Computed values

1. CrTi2F9 (C2): r²SCAN+U field gradient Vzz (Cr) -1.42 ×10²¹ V/m², field gradient's asymmetry (Cr) 0.03, quadrupole coupling size (Cr) 5.14 MHz, highest NQR line (Cr) 2.57 MHz, field gradient Vzz (Ti) 7.00 ×10²¹ V/m², field gradient's asymmetry (Ti) 0.26
2. Pd3CuAl4 (P4/mmm, No. 123): r2SCAN field gradient Vzz (Cu) -1.74 ×10²¹ V/m², field gradient's asymmetry (Cu) 0.00, quadrupole coupling size (Cu) 9.25 MHz, highest NQR line (Cu) 4.63 MHz
3. Y3ZnTe2 (Immm): r²SCAN+rVV10 field gradient Vzz (Zn) 4.68 ×10²¹ V/m², field gradient's asymmetry (Zn) 0.77, quadrupole coupling size (Zn) 13.8 MHz, highest NQR line (Zn) 3.79 MHz, field gradient Vzz (Te) 3.51 ×10²¹ V/m², field gradient's asymmetry (Te) 0.59
4. Ba2BiCu2S5 (C2/m): r2SCAN field gradient Vzz (Ba) -3.55 ×10²¹ V/m², field gradient's asymmetry (Ba) 0.01, quadrupole coupling size (Ba) 20.3 MHz, highest NQR line (Ba) 10.1 MHz, field gradient Vzz (Bi) 3.72 ×10²¹ V/m², field gradient's asymmetry (Bi) 0.55
5. Tl2CdZnBr6 (P1): r²SCAN+rVV10 field gradient Vzz (Cd) 10.0 ×10²¹ V/m², field gradient's asymmetry (Cd) 0.86, field gradient Vzz (Zn) 2.64 ×10²¹ V/m², field gradient's asymmetry (Zn) 0.83, quadrupole coupling size (Zn) 7.78 MHz, highest NQR line (Zn) 2.12 MHz
6. YFe3Al9 (C2/m): r2SCAN field gradient Vzz (Y) -2.79 ×10²¹ V/m², field gradient's asymmetry (Y) 0.83
7. Cr3TeBr7 (P3m1, No. 156): r²SCAN+U+rVV10 field gradient Vzz (Cr) -1.48 ×10²¹ V/m², field gradient's asymmetry (Cr) 0.01, quadrupole coupling size (Cr) 5.37 MHz, highest NQR line (Cr) 2.69 MHz, field gradient Vzz (Te) -9.08 ×10²¹ V/m², field gradient's asymmetry (Te) 0.17
8. CoCrTeO6 (P-31c, No. 163): r²SCAN+U field gradient Vzz (Co) 9.11 ×10²¹ V/m², field gradient's asymmetry (Co) 0.00, quadrupole coupling size (Co) 92.5 MHz, highest NQR line (Co) 19.8 MHz, field gradient Vzz (Cr) 7.07 ×10²¹ V/m², field gradient's asymmetry (Cr) 0.00
9. CaLa2SiN (P4/mmm, No. 123): r2SCAN field gradient Vzz (Ca) -8.25 ×10²¹ V/m², field gradient's asymmetry (Ca) 0.00, quadrupole coupling size (Ca) 8.14 MHz, highest NQR line (Ca) 1.74 MHz, field gradient Vzz (La) -28.8 ×10²¹ V/m², field gradient's asymmetry (La) 0.02
10. MgCoMn3O8 (C2/m, No. 12): r²SCAN+U field gradient Vzz (Mg) -1.72 ×10²¹ V/m², field gradient's asymmetry (Mg) 0.16, quadrupole coupling size (Mg) 8.26 MHz, highest NQR line (Mg) 2.47 MHz, field gradient Vzz (Co) 14.0 ×10²¹ V/m², field gradient's asymmetry (Co) 0.14
11. anhydrous zinc sulfate (Cmcm, No. 63): r2SCAN field gradient Vzz (Zn) -4.77 ×10²¹ V/m², field gradient's asymmetry (Zn) 0.17, quadrupole coupling size (Zn) 14.1 MHz, highest NQR line (Zn) 4.20 MHz, field gradient Vzz (S) 0.74 ×10²¹ V/m², field gradient's asymmetry (S) 0.56
12. CaPtCd2 (Pnma): r2SCAN field gradient Vzz (Ca) 3.66 ×10²¹ V/m², field gradient's asymmetry (Ca) 0.88, quadrupole coupling size (Ca) 3.62 MHz, highest NQR line (Ca) 0.711 MHz, field gradient Vzz (Cd) 14.1 ×10²¹ V/m², field gradient's asymmetry (Cd) 0.67
13. MnSe3O9 (Cc): r²SCAN+U field gradient Vzz (Mn) 2.64 ×10²¹ V/m², field gradient's asymmetry (Mn) 0.38, quadrupole coupling size (Mn) 21.1 MHz, highest NQR line (Mn) 6.15 MHz
14. YScAg2Sn2 (P3m1): r2SCAN field gradient Vzz (Y) -1.71 ×10²¹ V/m², field gradient's asymmetry (Y) 0.00, field gradient Vzz (Sc) -0.99 ×10²¹ V/m², field gradient's asymmetry (Sc) 0.00, quadrupole coupling size (Sc) 5.26 MHz, highest NQR line (Sc) 1.13 MHz
15. V2Cr4Al3C3 (C2/c): r2SCAN field gradient Vzz (V) 0.30 ×10²¹ V/m², field gradient's asymmetry (V) 0.55, quadrupole coupling size (V) 0.376 MHz, highest NQR line (V) 0.078 MHz
16. VOBrCl (C2, No. 5): r²SCAN+U+rVV10 field gradient Vzz (V) -3.99 ×10²¹ V/m², field gradient's asymmetry (V) 0.03, quadrupole coupling size (V) 5.02 MHz, highest NQR line (V) 1.08 MHz, field gradient Vzz (O) -1.29 ×10²¹ V/m², field gradient's asymmetry (O) 0.16